Calculated properties

Compound & System & Theory & Remark & Result \\
\hline
a-In–Ga–Zn–O with cation ratio In:Ga:Zn = 3:2:1 & O atom (bonded to 3 In and 1 Ga; 2.55 Å from the defect) at an O vacancy holding two H (charge +2; as one H on metal and a hydroxyl; the missing O was bonded to 2 In, 1 Ga and 1 Zn; nearest metals Ga at 1.9 Å, Zn at 2.4 Å, In at 2.7 Å, In at 3.0 Å and In at 3.7 Å) & r2SCAN & such values missed their lab check; a learned potential made the glass & electric quadrupole coupling constant C_Q of the O-17 nucleus 2.29 MHz; asymmetry parameter of the nuclear quadrupole interaction 0.66 \\
amorphous InGaZnO4 of low density (5.53 g/cm³) & O atom (bonded to 3 In and 1 Zn; to 2 In and 1 Zn without the defect; 3.01 Å from the defect) at an O vacancy holding two H (charge 0; as two H on metals; the missing O was bonded to 1 In, 1 Ga and 1 Zn; nearest metals Zn at 2.6 Å, In at 2.6 Å, Ga at 2.7 Å, Zn at 2.9 Å and Zn at 3.2 Å) & LAK on r²SCAN geometries & such values missed their lab check; a learned potential made the glass & electric quadrupole coupling constant C_Q of the O-17 nucleus -3.02 MHz \\
a-In–Ga–Zn–O with cation ratio In:Ga:Zn = 1:1:2 & O atom (bonded to 2 In and 2 Zn; 3.24 Å from the defect) at interstitial H (charge +1; as a hydroxyl; nearest metals Zn at 2.3 Å, Zn at 2.5 Å, Ga at 2.5 Å, In at 2.9 Å and Ga at 3.0 Å) & HSE06 on r²SCAN geometries & such values missed their lab check; a learned potential made the glass; the sign means little, as η is near 1 & electric quadrupole coupling constant C_Q of the O-17 nucleus -1.84 MHz \\
a-In-Zn-O (cation ratio In:Zn = 1:3) & O atom (bonded to 1 In and 3 Zn; 2.98 Å from the defect) at an O vacancy (charge 0; the missing O was bonded to 1 In and 3 Zn; nearest metals Zn at 1.7 Å, Zn at 1.9 Å, In at 2.2 Å, Zn at 2.4 Å and Zn at 3.1 Å) & LAK on r²SCAN geometries & such values missed their lab check; a learned potential made the glass; it may ionize in a larger cell; the sign means little, as η is near 1 & electric quadrupole coupling constant C_Q of the O-17 nucleus -1.41 MHz \\
amorphous In-Ga-Zn oxide (In:Ga:Zn = 1:2:1) & O atom (bonded to 1 In and 2 Ga; 2.72 Å from the defect) at an O vacancy holding one H (charge +1; as H on metal; the missing O was bonded to 1 In and 2 Ga; nearest metals Ga at 1.9 Å, In at 2.0 Å, Ga at 2.9 Å, In at 3.1 Å and Zn at 3.3 Å) & r2SCAN & such values missed their lab check; a learned potential made the glass; includes a lasting rearrangement of the glass & electric quadrupole coupling constant C_Q of the O-17 nucleus 4.87 MHz; asymmetry parameter of the nuclear quadrupole interaction 0.54 \\
non-crystalline In$_2$O$_3$ & O atom (bonded to 3 In at 2.05 to 2.09 Å), no defects, quench #4 & r2SCAN & such values missed their lab check; a learned potential made the glass & electric quadrupole coupling constant C_Q of the O-17 nucleus 4.45 MHz; asymmetry parameter of the nuclear quadrupole interaction 0.52 \\
amorphous In-Ga-Zn oxide (In:Ga:Zn = 2:1:1) & O atom (bonded to 1 In, 2 Ga and 1 Zn; 3.89 Å from the defect) at interstitial H (charge -1; as a hydroxyl; nearest metals In at 2.6 Å, In at 2.7 Å, Zn at 2.8 Å, Ga at 2.8 Å and Zn at 3.2 Å) & LAK on r²SCAN geometries & such values missed their lab check; a learned potential made the glass; it may ionize in a larger cell; metals trap two of the electrons, and in HSE06 such forms are almost never as stable as charge +1 & electric quadrupole coupling constant C_Q of the O-17 nucleus -3.04 MHz \\
a-Ga-Zn-O (cation ratio Ga:Zn = 1:2) & O atom (bonded to 2 Ga and 1 Zn; 2.23 Å from the defect) at interstitial H (charge +1; as a hydroxyl; nearest metals Zn at 2.5 Å, Zn at 2.5 Å, Zn at 2.5 Å, Zn at 2.9 Å and Ga at 2.9 Å) & r2SCAN & such values missed their lab check; a learned potential made the glass & electric quadrupole coupling constant C_Q of the O-17 nucleus 4.43 MHz; asymmetry parameter of the nuclear quadrupole interaction 0.43 \\
amorphous In-Ga-Zn oxide (In:Ga:Zn = 1:3:2) & O atom (of a hydroxyl; neighbours Zn at 2.04 Å (which has 4 O), In at 2.13 Å (5 O), Zn at 2.36 Å (5 O); H at 0.971 Å; 0.97 Å from the defect) at interstitial H (charge +1; as a hydroxyl; nearest metals Zn at 2.4 Å, Zn at 2.5 Å, In at 2.6 Å, Zn at 2.7 Å and Zn at 3.0 Å) & HSE06 on r²SCAN geometries & such values missed their lab check; a learned potential made the glass & electric quadrupole coupling constant C_Q of the O-17 nucleus -5.98 MHz; asymmetry parameter of the nuclear quadrupole interaction 0.79 \\
a-Ga-Zn-O (cation ratio Ga:Zn = 2:1) & O atom (bonded to 2 Ga and 1 Zn; 3.01 Å from the defect) at an O vacancy holding one H (charge -1; as H on metal; the missing O was bonded to 3 Ga; nearest metals Ga at 1.4 Å, Ga at 1.6 Å, Ga at 2.2 Å, Ga at 3.4 Å and Zn at 3.4 Å) & r2SCAN & such values missed their lab check; a learned potential made the glass; metals trap two of the electrons, and in HSE06 such forms are almost never as stable as charge +1 & electric quadrupole coupling constant C_Q of the O-17 nucleus 5.72 MHz; asymmetry parameter of the nuclear quadrupole interaction 0.37 \\
a-In–Ga–Zn–O with cation ratio In:Ga:Zn = 1:3:6 & O atom (bonded to 1 Ga and 2 Zn; 3.89 Å from the defect) at interstitial H (charge +1; as a hydroxyl; nearest metals Zn at 2.4 Å, Ga at 2.5 Å, Zn at 2.6 Å, Zn at 2.8 Å and Zn at 2.9 Å) & HSE06 on r²SCAN geometries & such values missed their lab check; a learned potential made the glass & electric quadrupole coupling constant C_Q of the O-17 nucleus 5.20 MHz \\
a-In-Zn-O (cation ratio In:Zn = 2:1) & O atom (bonded to 4 In; 3.25 Å from the defect) at an O vacancy (charge +2; the missing O was bonded to 4 In; nearest metals In at 2.0 Å, In at 2.1 Å, In at 2.3 Å, In at 2.6 Å and In at 3.4 Å) & r2SCAN & such values missed their lab check; a learned potential made the glass & electric quadrupole coupling constant C_Q of the O-17 nucleus -1.98 MHz; asymmetry parameter of the nuclear quadrupole interaction 0.83 \\
a-Ga-Zn-O (cation ratio Ga:Zn = 1:1) & O atom (bonded to 1 Ga and 3 Zn at 1.87 to 2.33 Å), no defects, quench #2 & r²SCAN with semicore states & such values missed their lab check; a learned potential made the glass; the sign means little, as η is near 1 & electric quadrupole coupling constant C_Q of the O-17 nucleus 3.63 MHz \\
a-In-Ga-O (cation ratio In:Ga = 1:5) & O atom (bonded to 1 In and 2 Ga; 2.83 Å from the defect) at an O vacancy holding one H (charge -1; as H on metal; the missing O was bonded to 3 Ga; nearest metals Ga at 1.6 Å, In at 1.8 Å, Ga at 2.1 Å, Ga at 3.1 Å and Ga at 3.4 Å) & LAK on r²SCAN geometries & such values missed their lab check; a learned potential made the glass; metals trap two of the electrons, and in HSE06 such forms are almost never as stable as charge +1 & electric quadrupole coupling constant C_Q of the O-17 nucleus -5.66 MHz \\
amorphous In-Ga-Zn oxide (In:Ga:Zn = 10:1:1) & O atom (bonded to 3 In and 1 Zn; 2.68 Å from the defect) at interstitial H (charge -1; as a hydroxyl; nearest metals In at 2.5 Å, In at 2.8 Å, In at 2.8 Å, Ga at 2.8 Å and Zn at 2.9 Å) & LAK on r²SCAN geometries & such values missed their lab check; a learned potential made the glass; it may ionize in a larger cell; metals trap two of the electrons, and in HSE06 such forms are almost never as stable as charge +1; includes a lasting rearrangement of the glass & electric quadrupole coupling constant C_Q of the O-17 nucleus 2.05 MHz \\
a-In-Ga-O (cation ratio In:Ga = 3:1) & O atom (bonded to 4 In; 2.55 Å from the defect) at interstitial H (charge -1; as a hydroxyl; nearest metals In at 2.6 Å, Ga at 2.6 Å, In at 2.8 Å, In at 2.8 Å and In at 3.1 Å) & r2SCAN & such values missed their lab check; a learned potential made the glass; it may ionize in a larger cell; metals trap two of the electrons, and in HSE06 such forms are almost never as stable as charge +1; includes a lasting rearrangement of the glass & electric quadrupole coupling constant C_Q of the O-17 nucleus 2.46 MHz; asymmetry parameter of the nuclear quadrupole interaction 0.24 \\